First-principles data

| crystal | system | method | remark | segregation energy from its most stable site in bulk Cu (negative if bound) (most stable site) [eV] |
|---|---|---|---|---|
| fcc Cu Σ13 (510)[001] symmetric tilt GB with O at the boundary | 1.02 at/nm² of solute | DFT-r2SCAN | this method missed its lab check | -1.34 |